Calculated properties

According to PBE+D3(BJ), NbPtSe4 (space group P2/m) (at 6 GPa) has a mean density of states in a window of roughly ±0.2 eV centred on EF of 0.667 states/eV per atom.
According to r²SCAN, K2AuPCl6 (space group Fm-3m) has a ΔEf of -1.12 eV per atom.